formula  symmetry  case  functional  volume [Å³/atom]
AgCuAl2O4  P-6m2  -1% biaxial strain in the (0001) plane  PBEsol  10
rhombohedral MgBr2  #166  -  r2SCAN+D3(BJ)  26